[DFT (r2SCAN)] C-decorated Σ9 (114)[1-10] symmetric tilt grain boundary in bcc W, interstitial, 2.35 solute atoms per nm²: shortest C–W interatomic distance = 2.19 angstrom, net Bader charge of the C solute atom = -1.64 e, Δδn (normal expansion, relative to clean GB) = 0.05 angstrom